First-principles data

Q: What does ωB97M-V//r2SCAN+rVV10 give for the reaction O-H* + O-In(NMe2)2* → (O)2In(NMe2)* + HNMe2 (later ligand exchange; following O-H* + In(NMe2)3 → O-In(NMe2)2* + HNMe2; the grafted In is bonded to two O of the surface) on hydroxylated bixbyite In2O3(111), with 3.4 bridging OH per nm² (1.78 nm² cell) (remark: r2SCAN+rVV10 missed its lab check on barriers; other bonds change too; the path ends above the lowest product, and the step's own rise may be far lower)?
A: The overall barrier (largest rise from any state to a later one, desorption included) is 2.26 eV.

Q: What does RPBE//r2SCAN+rVV10 give for the reaction O-H* + O-SiH(NMe2)2* → (O)2SiH(NMe2)* + HNMe2 (later ligand exchange; following O-H* + SiH(NMe2)3 → O-SiH(NMe2)2* + HNMe2; the grafted Si is bonded to one O of the surface) on hydroxylated HfO2(001) of the monoclinic phase, with 7.6 bridging OH groups per nm² (1.06 nm² supercell) (remark: r2SCAN+rVV10 missed its lab check on barriers; a higher saddle may lie on the way; a lower path may exist; the path ends above the lowest product, and the step's own rise may be far lower)?
A: The overall barrier (largest rise from any state to a later one, desorption included) is 0.70 eV.

Task: estimate the rev-vdW-DF2 result for near-surface diffusion of H deeper into Al/Ru-terminated RuAl(110) (H areal density 1.3 nm⁻², from the energetically preferred site in the top 2.15 Å to that 2.15–4.3 Å below the surface) (remark: not checked against measurements).
Answer: overall barrier (without zero-point energy) 0.26 eV, zero-point correction to the barrier -0.02 eV and rate prefactor (300 °C) 9.8e+12 s⁻¹

Q: What does BEEF-vdW on rescaled rev-vdW-DF2 geometries give for outward B diffusion at Rh(110) (1.6 × 10¹⁴ B atoms/cm², migration from the most favorable site 2.15–4.3 Å deep to the most favorable one no deeper than 2.15 Å) (remark: not checked against measurements)?
A: The overall barrier (without zero-point energy) is 1.77 eV.

Task: estimate the ωB97M-V//r2SCAN+rVV10 result for the ligand transfer F* + BCl3 → Cl* + BFCl2, which hands Cl to the added Hf atom (originally bonded to 6 F) on HfF4(100) with one added HfF4 unit (1.52 nm² cell) (remark: r2SCAN+rVV10 missed its lab check on barriers; a higher saddle may lie on the way; a more strongly bound state lies off this path).
Answer: overall barrier (largest rise from any state to a later one, desorption included) 0.58 eV

Q: What does r2SCAN+rVV10 give for the ligand transfer F* + HBr → Br* + HF, which hands Br to a top In atom (originally bonded to 6 F) on InF3(01-12) (1.17 nm² surface cell) (remark: this method missed its lab check on barriers; a more strongly bound state lies off this path)?
A: The overall barrier (largest rise from any state to a later one, desorption included) is 0.65 eV.

Q: What does r2SCAN+rVV10 on rescaled rev-vdW-DF2 geometries give for outward H diffusion at W(100) (from the preferred subsurface site in the top 2.15 Å to the preferred adsorption site, at 1.2 H atoms per nm²) (remark: the same calculation in rev-vdW-DF2 missed its lab check)?
A: The overall barrier (without zero-point energy) is 0.00 eV.

Q: What does RPBE on rescaled rev-vdW-DF2 geometries give for inward hopping of N at the Si termination of tetragonal WSi2(112) (θ_N = 9.7 nm⁻² (8 atoms/cell), least-bound atom, IS: lowest subsurface minimum at depth ≤ 2.15 Å, FS: lowest minimum at depth 2.15–4.3 Å, rest of the adlayer still adsorbed) (remark: not checked against measurements; the layer reconstructs the surface, and other reconstructions may be lower)?
A: The overall barrier (without zero-point energy) is 3.01 eV.

Q: What does rev-vdW-DF2//r2SCAN+rVV10 give for the ligand transfer F* + TiCl4 → Cl* + TiFCl3, which hands Cl to the added Zn atom (originally bonded to 5 F) on ZnF2(110) with an extra ZnF2 formula unit (1.65 nm² surface cell) (remark: r2SCAN+rVV10 missed its lab check on barriers; a higher saddle may lie on the way; a lower path may exist; a more strongly bound state lies off this path; the product has a lower form; the saddle may be that of another motion)?
A: The overall barrier (largest rise from any state to a later one, desorption included) is 1.02 eV.

Task: estimate the rev-vdW-DF2//r2SCAN+rVV10 result for the ligand transfer F* + Hacac → acac* + HF, which hands acac to a top Al atom (originally bonded to 5 F) on (11-20) face of alpha-AlF3 (1.39 nm² surface cell) (remark: r2SCAN+rVV10 missed its lab check on barriers; a lower path may exist; the product has a lower form; the saddle may be that of another motion).
Answer: overall barrier (largest rise from any state to a later one, desorption included) 1.45 eV

Q: What does ωB97M-V//r2SCAN+rVV10 give for the reaction N-H* + HfCl4 → N-HfCl3* + HCl (first ligand exchange) on β-Si3N4(0001) bearing 6.0 NH2 groups and 6.0 NH groups per nm² (1.50 nm² surface cell) (remark: r2SCAN+rVV10 missed its lab check on barriers; a higher saddle may lie on the way; a lower path may exist; the path ends above the lowest product, and the step's own rise may be far lower)?
A: The overall barrier (largest rise from any state to a later one, desorption included) is 1.01 eV.

Q: What does BEEF-vdW on rescaled rev-vdW-DF2 geometries give for P diffusion into the Si-terminated hexagonal MoSi2(10-11) surface (1.4 phosphorus atoms nm⁻², surface to subsurface (depth ≤ 2.15 Å), most stable site in each region) (remark: not checked against measurements; the saddle leads to a state with a displaced host atom)?
A: The overall barrier (without zero-point energy) is 4.61 eV.

Task: estimate the HSE06-D3(BJ)//r2SCAN+rVV10 result for the reaction O-SiH2(NHtBu)* + OH → O-SiH2(OH)* + NHtBu (ligand's substitution by a radical; following O-H* + SiH2(NHtBu)2 → O-SiH2(NHtBu)* + tBuNH2; the grafted Si is bonded to one O of the surface) on alpha-cristobalite SiO2 (101) surface, single silanol coverage 4.9 /nm² (1.63 nm² surface cell) (remark: not checked against measurements; no saddle was found).
Answer: overall barrier (largest rise from any state to a later one, desorption included) 0.91 eV

Q: What does RPBE//r2SCAN+rVV10 give for the reaction OH* + H2O2 → OOH* + H2O (surface group's replacement) on hydroxylated wurtzite ZnO(0001), OH_br density = 5.6 nm⁻² (br = bridging) (1.08 nm² surface cell) (remark: not checked against measurements; no saddle was found; the barrier from the intact adsorbed state is unknown; the polar slab has an unscreened field; the product isn't quite the equation's)?
A: The overall barrier (largest rise from any state to a later one, desorption included) is 0.42 eV.

Task: estimate the RPBE//r2SCAN+rVV10 result for the reaction O-H* + O-Hf(NEtMe)3* → (O)2Hf(NEtMe)2* + HNEtMe (later ligand exchange; following O-H* + Hf(NEtMe)4 → O-Hf(NEtMe)3* + HNEtMe; the grafted Hf is bonded to one O and two OH of the surface) on hydroxylated (0001) surface of α-Al2O3 with a bridging OH density of 15.3 nm⁻² (1.37 nm² surface cell) (remark: r2SCAN+rVV10 missed its lab check on barriers; the path ends above the lowest product, and the step's own rise may be far lower).
Answer: overall barrier (largest rise from any state to a later one, desorption included) 0.12 eV

Q: What does HSE06-D3(BJ)//r2SCAN+rVV10 give for the etch step *AsH2 + *AsH → *As + AsH3(g) (AsH3 forming from AsH2 and a neighbouring AsH; once the site has reacted with 3 HBr) on uncovered GaAs (110) crystal face (1.35 nm² surface cell) (remark: not checked against measurements; a better way to the gas may need less; the initial surface may have a lower form)?
A: The overall barrier (largest rise from any state to a later one, desorption included) is 1.59 eV.

Q: What does BEEF-vdW on rescaled rev-vdW-DF2 geometries give for F in-diffusion at θ-CuAl2(001) (Al termination) (1.4 fluorine atoms nm⁻², surface to subsurface (depth ≤ 2.15 Å), most stable site in each region) (remark: not checked against measurements; not fully relaxed)?
A: The overall barrier (without zero-point energy) is 2.27 eV.

Task: estimate the r2SCAN+rVV10 on rescaled rev-vdW-DF2 geometries result for outward C transport at the MnP-type RhSi(011) surface terminated by Si (cell axes b < a < c, 1.3 C per nm², starting at the favoured site 2.15–4.3 Å deep and ending at the favoured site ≤ 2.15 Å deep) (remark: not checked against measurements; a whole plane shifted sideways, so it may depend on the slab's size).
Answer: overall barrier (without zero-point energy) 1.23 eV

Q: What does RPBE//r2SCAN+rVV10 give for the reaction O-H* + In(acac)3 → O-In(acac)2* + Hacac (first ligand exchange) on hydroxylated rutile SnO2(110) with 4.7 on-top OH and 4.7 bridging OH per square nanometre (1.29 nm² surface cell) (remark: r2SCAN+rVV10 missed its lab check on barriers; sensitive to the slab's thickness; the saddle may be that of another motion)?
A: The overall barrier (largest rise from any state to a later one, desorption included) is 1.48 eV.

Q: What does BEEF-vdW on rescaled rev-vdW-DF2 geometries give for inward diffusion of C at the ferromagnetic Ni(111) surface (2.1 C atoms/nm², from its most stable site up to 2.15 Å deep to that 2.15 to 4.3 Å deep) (remark: the same calculation in rev-vdW-DF2 missed its lab check)?
A: The overall barrier (without zero-point energy) is 2.10 eV.

Task: estimate the rev-vdW-DF2//r2SCAN+rVV10 result for the reaction Ge-H* + Hf(NEtMe)4 → Ge-NEtMe* + HfH(NEtMe)3 (ligand's swap with surface hydrogen) on H-passivated Ge(100)-(2×1), each dimer atom bonded to one H (1.28 nm² surface cell) (remark: not checked against measurements).
Answer: overall barrier (largest rise from any state to a later one, desorption included) 1.52 eV

Q: What does HSE06-D3(BJ)//r2SCAN+rVV10 give for the reaction O-H* + O-Ga(OH)2* → (O)2Ga(OH)* + H2O (condensation; following O-H* + GaMe3 → O-GaMe2* + CH4 and then O-GaMe2* + H2O → O-GaMe(OH)* + CH4 and then O-GaMe(OH)* + H2O → O-Ga(OH)2* + CH4; the grafted Ga is bonded to one O and one OH of the surface) on hydroxylated (010) surface of β-Ga2O3 with terminal and bridging OH densities of 5.8 and 5.8 nm⁻², respectively (1.37 nm² surface cell) (remark: not checked against measurements; a higher saddle may lie on the way; may be largely strain; the path ends above the lowest product, and the step's own rise may be far lower)?
A: The overall barrier (largest rise from any state to a later one, desorption included) is 1.66 eV.

Q: What does rev-vdW-DF2 give for outward diffusion of N at the Mo(111) surface (the most weakly bound atom of an adsorbed layer of 9.7 N atoms/nm² (5 per cell), with the others left on the surface, from its most stable site 2.15 to 4.3 Å deep to that up to 2.15 Å deep) (remark: not checked against measurements; the layer reconstructs the surface, and other reconstructions may be lower; a whole plane shifted sideways, so it may depend on the slab's size; the saddle leads to a state with another adatom moved)?
A: The overall barrier (without zero-point energy) is 0.97 eV, the zero-point correction to the barrier is -0.03 eV and the rate prefactor (300 °C) is 7.6e+12 s⁻¹.

Task: estimate the RPBE//r2SCAN+rVV10 result for the reaction O-H* + O-Ta(NtBu)(NEt2)2* → (O)2Ta(NtBu)(NEt2)* + HNEt2 (later ligand exchange; following O-H* + Ta(NtBu)(NEt2)3 → O-Ta(NtBu)(NEt2)2* + HNEt2; the grafted Ta is bonded to one O and one OH of the surface) on hexagonal La2O3(0001) hydroxylated to 10.0 OH/nm² (1.20 nm² surface cell) (remark: r2SCAN+rVV10 missed its lab check on barriers; may be largely strain; other bonds change too; the path ends above the lowest product, and the step's own rise may be far lower).
Answer: overall barrier (largest rise from any state to a later one, desorption included) 0.79 eV